Calculated properties

amorphous InGaZnO4 of low density (5.24 g/cm³), In atom (neighbours O at 2.05, 2.07, 2.17, 2.19, 2.34 and 2.42 Å; nearest metal Zn at 3.02 Å), defect-free, quenched sample 5 by HSE06 ΔSCF on r²SCAN geometries (remark: not checked against measurements; a learned potential made the glass) -> In 3d chemical shift in binding energy, referenced to the average of all In sites in the defect-free film 0.20 eV